Calculations on Y2Pd3ZnSi4 in P-4m2 with OFR2 yield a density of states within about 0.2 eV of the Fermi level of 0.306 states/eV per atom.

Calculations on Sr2Ag2PSb in P-6m2 (under biaxial strain of +4.5% in the (10-10) plane) with PBEsol yield a density of states within about 0.2 eV of the Fermi level of 0.067 states/eV per atom, an energy relative to the unstrained cell of 26.99 meV/atom and a mean in-plane stress, positive in tension of 3.574 GPa.

With r2SCAN, we obtain for Co3SiTe4 in I-42m a density of states within about 0.2 eV of the Fermi level of 1.054 states/eV per atom.

With PBEsol, we obtain for SrZn5 in F-43m (lattice parameters set to SrAg5 values) a density of states within about 0.2 eV of the Fermi level of 0.394 states/eV per atom, an elastic constant C11 of 7.40 GPa, an elastic constant C12 of 44.51 GPa and an elastic constant C44 of -10.26 GPa.

Calculations on PtMo2Se2Te4 in P-6m2 (under biaxial strain of +1% in the (0001) plane) with HSE06 yield a density of states within about 0.2 eV of the Fermi level of 0.242 states/eV per atom.

With optB88-vdW, we obtain for Cu2GeS3 in Imm2 a density of states within about 0.2 eV of the Fermi level of 0.090 states/eV per atom.

Calculations on TiRh2Ga in Fm-3m with r2SCAN yield a density of states within about 0.2 eV of the Fermi level of 0.780 states/eV per atom and a mean Fermi velocity of 2.675 10⁵ m/s.

With rVV10, we obtain for V5ReFe4 in P4/mmm a density of states within about 0.2 eV of the Fermi level of 1.162 states/eV per atom, a spin polarisation near the Fermi level of 58.34 %, a shear modulus (Hill average) of 80.91 GPa, a Young's modulus (Hill average) of 215.8 GPa, an elastic constant C11 of 328.6 GPa and an elastic constant C12 of 172.5 GPa.

Calculations on BaLaFe2O5 in P4/mmm with PBEsol yield a density of states within about 0.2 eV of the Fermi level of 0.415 states/eV per atom, a spin polarisation near the Fermi level of -37.04 % and a largest spin moment on one atom of 3.076 μB.

Calculations on Ti2Te3 in R-3 (under biaxial strain of -1.5% in the (10-10) plane) with LDA yield a density of states within about 0.2 eV of the Fermi level of 0.742 states/eV per atom.

With OFR2, we obtain for bcc Fe in Im-3m a density of states within about 0.2 eV of the Fermi level of 0.896 states/eV per atom, a mean Fermi velocity of 4.160 10⁵ m/s, a spin polarisation near the Fermi level of 49.34 % and a largest spin moment on one atom of 2.157 μB. When Fe (Im-3m) is measured, the ordered moment is 2.2 μB (bcc, for Fe, 0 K, neutron diffraction).

With HSE06, we obtain for fluorite-type PtAl2 in Fm-3m a density of states within about 0.2 eV of the Fermi level of 0.320 states/eV per atom and a mean Fermi velocity of 12.28 10⁵ m/s.

With WC, we obtain for Li2AgIn in F-43m a density of states within about 0.2 eV of the Fermi level of 0.325 states/eV per atom and a mean Fermi velocity of 10.27 10⁵ m/s.

Calculations on Zr2Nb2Ge3 in C2/m with r²SCAN+SOC yield a density of states within about 0.2 eV of the Fermi level of 0.406 states/eV per atom.

Calculations on CoIr3 in Pm-3m with r²SCAN+SOC yield a density of states within about 0.2 eV of the Fermi level of 1.324 states/eV per atom.

Calculations on Hf4Mo3 in R-3m with r²SCAN+SOC yield a density of states within about 0.2 eV of the Fermi level of 1.153 states/eV per atom.